| Crystal | Space group | Functional | Result |
|---|---|---|---|
| BaY2S3 | P-3m1 | TM | volume 23.8 Å³/atom |
| GaSb₃Se₃Te₃ | Pm | rVV10 | lowest optical phonon at the zone centre (negative if imaginary) -43.71 cm⁻¹ |